First-principles data

1. Ca3Au2Ga in P4/mmm: DFT-r2SCAN formation energy -0.70 eV per atom
2. Ba6Se3SBr2 in C2/m: r2SCAN+rVV10 electrons per atom (filled shells, Ba 5p) 6.0, band centre from the Fermi level (filled shells, Ba 5p) -14.85 eV, electrons per atom (filled shells, Se 4p) 5.4, band centre from the Fermi level (filled shells, Se 4p) -3.83 eV, electrons per atom (filled shells, S 3p) 5.4, band centre from the Fermi level (filled shells, S 3p) -3.92 eV
3. YSc4Zr in Amm2: DFT-r2SCAN volume 25.8 Å³ per atom
4. Cm2O2(SO4) in C2/c: DFT-r2SCAN volume 12.8 Å³ per atom
5. Y3ZnS2 in Immm: DFT-r2SCAN reflectance (450 nm) 41 %, reflectance (550 nm) 47 %, reflectance (633 nm) 47 %, reflectance (650 nm) 47 %
6. terbium monosulfide (TbS) in Fm-3m: DFT-r2SCAN mean interband ε2 from 800 to 2500 nm 1.7
7. molybdenum trioxide (MoO3) in P-1: DFT-r2SCAN energy above hull 0.0 meV/atom, cohesive energy 5.61 eV/atom, density 4.47 g/cm³; vs lab value: MoO3 (Pnma): density 4.7 g/cm³ (given as relative density); MoO3 (orthorhombic, Pnma): cohesive energy 2136 kJ/mol, or 5.535 eV per atom (atomization energy at 0 K)
8. Sc5Mg2Hf in I4/mmm: DFT-r2SCAN volume 23.8 Å³ per atom